Computed values

According to r²SCAN, Pt₃AlSi₅ (C2/c) has a unscreened plasma energy of free electrons of 4.94 eV, a least unscreened plasma energy over polarisations of 4.78 eV, a lowest plasmon of 20.92 eV, a plasmonic quality −ε1/ε2 at 633 nm of 0.10, a sunlight absorbed by an opaque piece of 46 % and a daylight through a 10 nm film of 47 %. At the r²SCAN level, La₂Rh₃PtIn₂ (P3m1) shows a unscreened plasma energy of free electrons of 3.63 eV, a least unscreened plasma energy over polarisations of 2.73 eV, a lowest plasmon of 11.59 eV, a plasmonic quality −ε1/ε2 at 633 nm of 0.05, a sunlight absorbed by an opaque piece of 41 % and a daylight through a 10 nm film of 25 %. At the r²SCAN level, Au₈In₂Al (C2/m) shows a unscreened plasma energy of free electrons of 6.38 eV, a least unscreened plasma energy over polarisations of 5.79 eV, a plasmonic quality −ε1/ε2 at 633 nm of 1.7, a sunlight absorbed by an opaque piece of 21 %, a daylight through a 10 nm film of 31 % and a width of hyperbolic range of 0.00 eV. According to r2SCAN+rVV10, ZnInSb₂ (I-42d) has a unscreened plasma energy of free electrons of 4.35 eV, a lowest plasmon of 13.44 eV, a sunlight absorbed by an opaque piece of 57 %, a daylight through a 10 nm film of 62 %, a width of hyperbolic range of 0.00 eV and a mean interband ε2 from 800 to 2500 nm of 7.2.